With r2SCAN+rVV10, we obtain for the reaction Hf(NMe2)4 → C8H23HfN4* + H* (by C-H scission; Hf(NMe2)4 = tetrakis(dimethylamido)hafnium) at a full inhibitor layer of trimethylamine (bound by NMe3 → C3H8N* + ½ H2; 3.2 per nm²) on Ru (0001), bare (1.57 nm² supercell) a TS bond length of the reacting C–H pair of 1.66 Å, a TS bond length of the reacting H–Ru pair of 1.64 Å and a TS bond length of the reacting C–Ru pair of 2.37 Å.